Calculated properties

Compound & System & Method & Remark & Result \\
\hline
aqueous association reaction CeF2(H2O)6⁺ + F⁻ = CeF3(H2O)4⁰ + 2 H2O & - & ωB97M-V/C-PCM//B3LYP-D4 with no outer waters & the same calculation in ωB97M-V/SMD missed its lab check & binding constant expressed as log10 K at 25 °C 12.9 \\
formation of the neutral complex [VO(C$_{6}$H$_{4}$O$_{2}$)(H$_{2}$O)$_{3}$] from [VO(H$_{2}$O)$_{5}$]²⁺ and C$_{6}$H$_{4}$O$_{2}$²⁻ with release of 2 H$_{2}$O in aqueous solution & ligand, in any protonation state: catecholate & LC-ωPBE-D3(BJ)/SMD//B3LYP-D4 with no outer waters & the same calculation in ωB97M-V/SMD missed its lab check; the method's mean absolute error on like measurements is 10.4 log units & binding constant expressed as log10 K at 25 °C 40.6 \\
formation of [Fe(C$_{3}$H$_{2}$O$_{4}$)$_{2}$(H$_{2}$O)$_{2}$]²⁻ from [Fe(C$_{3}$H$_{2}$O$_{4}$)(H$_{2}$O)$_{4}$] and C$_{3}$H$_{2}$O$_{4}$²⁻ with release of 2 H$_{2}$O in aqueous solution & ligand, in any protonation state: malonate & ωB97M-V/C-PCM//B3LYP-D4 with no outer waters & the same calculation in ωB97M-V/SMD missed its lab check & binding constant expressed as log10 K at 25 °C 14.2 \\
Cu(H$_{2}$O)$_{4}$+ + C$_{6}$H$_{8}$N$_{3}$O$_{2}$- = Cu(C$_{6}$H$_{8}$N$_{3}$O$_{2}$)(H$_{2}$O) + 3 H$_{2}$O (in aqueous solution) & ligand, in any protonation state: L-histidinate & ωB97M-V/SMD//B3LYP-D4 with 12 explicit outer waters plus a DLPNO-CCSD(T) correction found without them & the same calculation in ωB97M-V/SMD missed its lab check; the method's mean absolute error on like measurements is 2.3 log units & binding constant expressed as log10 K at 25 °C 12.6 \\
[Zn(H$_{2}$O)$_{6}$]²⁺ + C$_{10}$H$_{8}$N$_{2}$ = [Zn(C$_{10}$H$_{8}$N$_{2}$)(H$_{2}$O)$_{4}$]²⁺ + 2 H$_{2}$O (aqueous) & ligand, in any protonation state: 2,2′-bipyridine & PBE0-D3(BJ)/SMD//B3LYP-D4 with 12 explicit outer waters & the same calculation in ωB97M-V/SMD missed its lab check; the method's mean absolute error on like measurements is 3.3 log units & binding constant expressed as log10 K at 25 °C 9.8 \\
the aqueous equilibrium [Fe(C2H4NO2)2(H2O)2]⁺ + C2H4NO2⁻ ⇌ [Fe(C2H4NO2)3] + 2 H2O & ligand, in any protonation state: glycinate & r2SCAN-D4/SMD//B3LYP-D4 with no outer waters & the same calculation in ωB97M-V/SMD missed its lab check; the method's mean absolute error on like measurements is 10.1 log units & binding constant expressed as log10 K at 25 °C 16.0 \\
reaction [Ca(H$_{2}$O)$_{9}$]²⁺ + C$_{10}$H$_{12}$N$_{2}$O$_{8}$⁴⁻ = [Ca(C$_{10}$H$_{12}$N$_{2}$O$_{8}$)(H$_{2}$O)$_{2}$]²⁻ + 7 H$_{2}$O in water & ligand, in any protonation state: ethylenediaminetetraacetate & ωB97M-V/SMD//B3LYP-D4 with no outer waters & this method missed its lab check; the method's mean absolute error on like measurements is 9.3 log units & binding constant expressed as log10 K at 25 °C 36.3; standard-state reaction Gibbs free energy (25 °C) -207.2 kJ/mol \\
ligand exchange in water ([Pd(C$_{2}$H$_{3}$O$_{2}$)(H$_{2}$O)$_{3}$]⁺ + C$_{2}$H$_{3}$O$_{2}$⁻ ⇄ [Pd(C$_{2}$H$_{3}$O$_{2}$)$_{2}$(H$_{2}$O)$_{2}$] + H$_{2}$O) & ligand, in any protonation state: acetate & PBE0-D3(BJ)/SMD//B3LYP-D4 with 12 explicit outer waters & the same calculation in ωB97M-V/SMD missed its lab check; the method's mean absolute error on like measurements is 3.3 log units & binding constant expressed as log10 K at 25 °C 1.0 \\